First-principles data

With DFT (r2SCAN), we obtain for AuLa3Pd8 (R3m) an average volume per atom of 19.3 Å^3/atom.
With r²SCAN+rVV10, we obtain for C15H11NO3S (P-1) an average volume of carbon atoms by Bader partitioning of 10.3 Å³, an average volume of hydrogen atoms by Bader partitioning of 6.5 Å³, an average volume of oxygen atoms by Bader partitioning of 17.4 Å³, an average volume of nitrogen atoms by Bader partitioning of 11.8 Å³ and an average volume of sulfur atoms by Bader partitioning of 24.9 Å³.
With DFT (r2SCAN), we obtain for Ba6IrPt2 (R-3) a formation energy of -0.51 eV atom⁻¹.
Calculations on Hg2ORb4 (C2/m) with DFT (r2SCAN) yield a σ_abs/V for a small spherical nanoparticle in water at λ = 400–700 nm of 27 μm²/μm³ and a σ_abs/V for a small spherical nanoparticle in water at λ = 700–1350 nm of 22 μm²/μm³.